A neutral Zr vacancy (6-fold site) in Zr3C2Sn [P63/mmc] (36-atom cell, from the pure elements) was studied in DFT-r2SCAN, where its defect formation energy equals 7.12 eV.

Pt$_2$YCa [P4/mmm, no. 123] was studied in PET-OMat-S (machine-learned potential) (remark: without LO-TO splitting), where its top optical phonon equals 222 cm-1.

In substituting for Pd (site 2 of 4) in NbPd9Al2 [P4/mmm] (1 in 36) was studied in DFT-HSE06 (remark: doubtful: it includes the strain energy of another functional's geometry), where its substitution energy equals -0.67 eV.

Within HSEsol, the (10-10) surface of Y3Ir2NiAl3 [P-62m] (12.0 Å film) is found to have a work function of 3.05 eV.

Within DFT-PBEsol, La2CoSi [R3m] (remark: without LO-TO splitting) is found to have a top optical phonon of 345 cm-1.

A (100) slab of RbO$_2$F$_2$ [C2/m, no. 12] (13.3 Å film) was studied in DFT-HSE06 (remark: doubtful: it includes the strain energy of another functional's geometry), where its surface energy equals -0.08 J/m2.

Ga$_3$BP$_4$ [Amm2, no. 38] was studied in DFT-PBEsol, where its bulk modulus equals 88 GPa.

Within DFT-r2SCAN, Cl substituting for O in La5Sn3O [Fmmm] (1 in 4) is found to have a lattice constant a of 12.29 Å, a lattice constant b of 12.28 Å, a lattice constant c of 14.84 Å, a mean distance from the doped site to its 4 nearest neighbours of 2.750 Å and a change in volume per atom of 0.970 %.